Simulation summary

Within r2SCAN+rVV10, BCl$_3$ on the bare niobium (110) surface (coverage 0.81 × 10¹⁴ cm⁻², molecular state) (remark: at best metastable, as a reacted form is lower in r2SCAN+rVV10) is found to have a q$_{ads}$ (Bader, net) of -1.15 e and a ΔWF on adsorption of -0.29 eV. A Ta-on-Ti substitution (Ta$_{\mathrm{Ti}}$) in rhombohedral BaTiO$_3$ [R3m, No. 160] was studied in DD-RSH-CAM, where its nearest-neighbour distance d$_{NN}$ of Ta (neighbour: O), charge +1 equals 1.93 Å, its Ta dopant offset from the lattice site at q = +1 equals 0.13 Å, its nearest-neighbour distance d$_{NN}$ of Ta (neighbour: O), charge 0 equals 1.94 Å and its Ta dopant offset from the lattice site at q = 0 equals 0.13 Å.